{"compound": "F6FeNb", "space_group": "P-1, #2", "method": "G0W0 from HSE06", "minimum spin-conserving direct band gap (HSE06+G0W0) [eV]": 4.56, "exchange splitting of the conduction band minimum from G0W0 on top of HSE06 [eV]": 0.43, "G0W0 quasiparticle band gap with an HSE06 starting point [eV]": 4.43, "exchange splitting of the valence band maximum from G0W0 on top of HSE06 [eV]": 2.68}
{"compound": "CrHO2", "space_group": "Pmn21, #31", "experiment": "CrHO2 (phase not stated): optical gap 3.0 eV (n-type inner layer of passive film on Cr, pH 8.5 buffer, photocurrent spectroscopy)", "method": "G0W0 from HSE06", "minimum spin-conserving direct band gap (HSE06+G0W0) [eV]": 5.19, "exchange splitting of the conduction band minimum from G0W0 on top of HSE06 [eV]": 0.00, "G0W0 quasiparticle band gap with an HSE06 starting point [eV]": 5.00, "exchange splitting of the valence band maximum from G0W0 on top of HSE06 [eV]": 0.00}
{"compound": "cotunnite-type MnF2", "space_group": "Pnma", "experiment": "MnF2 (rutile, P42/mnm): band gap 9.0 eV", "method": "G0W0 from HSE06", "minimum spin-conserving direct band gap (HSE06+G0W0) [eV]": 7.65, "exchange splitting of the conduction band minimum from G0W0 on top of HSE06 [eV]": 0.00, "G0W0 quasiparticle band gap with an HSE06 starting point [eV]": 7.65, "exchange splitting of the valence band maximum from G0W0 on top of HSE06 [eV]": 0.00}
{"compound": "rutile CoF2", "method": "G0W0 from HSE06", "minimum spin-conserving direct band gap (HSE06+G0W0) [eV]": 7.10, "exchange splitting of the conduction band minimum from G0W0 on top of HSE06 [eV]": 0.00, "G0W0 quasiparticle band gap with an HSE06 starting point [eV]": 6.99, "exchange splitting of the valence band maximum from G0W0 on top of HSE06 [eV]": 0.00}
{"compound": "Fe5O7", "space_group": "Cm, #8", "method": "G0W0 from HSE06", "minimum spin-conserving direct band gap (HSE06+G0W0) [eV]": 1.33, "exchange splitting of the conduction band minimum from G0W0 on top of HSE06 [eV]": 0.00, "G0W0 quasiparticle band gap with an HSE06 starting point [eV]": 0.78, "exchange splitting of the valence band maximum from G0W0 on top of HSE06 [eV]": 1.82}
{"compound": "O3-NaCrO2", "space_group": "R-3m", "method": "G0W0 from HSE06", "minimum spin-conserving direct band gap (HSE06+G0W0) [eV]": 5.69, "exchange splitting of the conduction band minimum from G0W0 on top of HSE06 [eV]": 0.00, "G0W0 quasiparticle band gap with an HSE06 starting point [eV]": 5.68, "exchange splitting of the valence band maximum from G0W0 on top of HSE06 [eV]": 0.00}
{"compound": "NiF3", "space_group": "R-3", "method": "G0W0 from HSE06", "minimum spin-conserving direct band gap (HSE06+G0W0) [eV]": 3.23, "exchange splitting of the conduction band minimum from G0W0 on top of HSE06 [eV]": 0.20, "G0W0 quasiparticle band gap with an HSE06 starting point [eV]": 3.00, "exchange splitting of the valence band maximum from G0W0 on top of HSE06 [eV]": 0.67}
{"compound": "calcite-type BO3V", "method": "G0W0 from HSE06", "minimum spin-conserving direct band gap (HSE06+G0W0) [eV]": 3.65, "exchange splitting of the conduction band minimum from G0W0 on top of HSE06 [eV]": 1.25, "G0W0 quasiparticle band gap with an HSE06 starting point [eV]": 3.59, "exchange splitting of the valence band maximum from G0W0 on top of HSE06 [eV]": 2.13}
{"compound": "α-Fe2O3", "space_group": "R-3c", "experiment": "band gap 2.3 eV (approximate)", "method": "G0W0 from HSE06", "minimum spin-conserving direct band gap (HSE06+G0W0) [eV]": 3.92, "exchange splitting of the conduction band minimum from G0W0 on top of HSE06 [eV]": 0.00, "G0W0 quasiparticle band gap with an HSE06 starting point [eV]": 3.91, "exchange splitting of the valence band maximum from G0W0 on top of HSE06 [eV]": 0.00}
{"compound": "SrCrHO2", "space_group": "P4/mmm", "method": "G0W0 from HSE06", "minimum spin-conserving direct band gap (HSE06+G0W0) [eV]": 3.12, "exchange splitting of the conduction band minimum from G0W0 on top of HSE06 [eV]": 0.00, "G0W0 quasiparticle band gap with an HSE06 starting point [eV]": 3.12, "exchange splitting of the valence band maximum from G0W0 on top of HSE06 [eV]": 0.00}